Hf₂Ti₆C₅ (Cm, monoclinic)
functional: hybrid DFT (HSE06)
density of states within about 0.4 eV of the Fermi energy: 0.339 states/eV per atom

Ga₇P₃AsSb₃ (Cm, monoclinic), neutral V_Ga defect (site 7 of 7), 42-atom supercell, referenced to the pure elements
functional: DFT-PBEsol
defect formation energy: 1.97 eV

PtAu₃ (Pmmm, orthorhombic), (110) slab, 4.6 Å thick layer
functional: hybrid DFT (HSE06)
density of states within about 0.2 eV of the Fermi energy: 0.322 states/eV per atom

Ca₃Pt₄Si₂ (C2/m, monoclinic), As_Si defect, substitution level 1/6
functional: r²SCAN+rVV10
substitutional energy: 0.08 eV

MoMnF5 (C2/c), neutral F vacancy (site 2 of 3), 28-atom cell, from the pure elements
functional: DFT-PBEsol
defect formation energy: 4.79 eV

AuAg₂SiSe₄ (I4̄2m, tetragonal), (100) slab, 14.4 Å thick layer
functional: DFT-PBEsol
specific surface energy: 0.33 J m-2

Li₂OsCl₆ (R3̄, rhombohedral)
functional: r²SCAN+SOC
magnetic moment: 0.20 μ_B/atom

NiB (C2/c, monoclinic), neutral Hᵢ defect, periodic cell with 32 atoms
functional: hybrid DFT (HSE06)
density of states within about 0.4 eV of the Fermi energy: 0.325 states/eV per atom

Pb3Sn3Te5Se (C2/m)
functional: MACE-MPA-0 (machine-learned potential)
ΔEf: -0.39 eV per atom

Mn₁₂Ge₂SnSi (Fm3̄, cubic)
functional: DFT-PBEsol
volume per atom: 11.5 Å³ per atom

NiGaF₆ (R3̄, rhombohedral)
functional: DFT (LDA)
density of states within about 0.4 eV of the Fermi energy: 0.414 states/eV per atom
spin polarisation in the vicinity of the Fermi level: 56.07 %
highest spin moment of any atom: 0.754 Bohr magnetons

TaNbWMo (Cmm2, orthorhombic)
functional: DFT (r2SCAN)
a-axis length: 3.223 Å
b lattice parameter: 4.599 Å
lattice constant c: 9.027 Å

NbPt₆In (P4/mmm, tetragonal), Ti_Nb defect, substitution level 1/4
functional: r²SCAN+SOC
density of states within about 0.4 eV of the Fermi energy: 0.361 states/eV per atom

Mg₄ScSe₅ (I4/mmm, tetragonal), Ca_Mg defect (site 2 of 2), substitution level 1/20
functional: hybrid DFT (HSE06)
density of states within about 0.4 eV of the Fermi energy: 0.169 states/eV per atom

GeSb₄S₇ (P2₁/m, monoclinic), P_S defect (site 6 of 7), substitution level 1/28
functional: DFT (r2SCAN)
calculated E_gap (HOMO-LUMO): 0.000 eV

YScAuAg (P4mm, tetragonal), (110) slab, 4.9 Å thick layer
functional: hybrid DFT (HSE06)
calculated electronic band gap: 0.00 eV